Simulation summary

transition-state theory on ωB97M-V//r2SCAN+rVV10 run on a-Al₂O₃ slab with 7.2 surface OH per nm², H2O adsorbed on a full inhibitor layer of (dimethylamino)trimethylsilane (bound by SiMe3(NMe2) + H* → SiC3H9* + C2H7N; 2.7 per nm²), 1.11 nm² supercell, gas pressure 10 Pa (remark: r2SCAN+rVV10 missed its lab check on layers' densities and losses; one patch of a glass that a learned potential made; the slab has a lower form) finished: log10 of the fractional coverage of physisorbed or chemisorbed intact molecules in equilibrium with the gas at 250 °C, not counting reactions = -4.4
transition-state theory on r2SCAN+rVV10 run on bare Cu(111) slab, 1-hexene adsorbed, 0.88 nm² supercell, gas pressure 10 Pa finished: log10 of the fractional coverage of physisorbed or chemisorbed intact molecules in equilibrium with the gas at 250 °C, not counting reactions = -4.5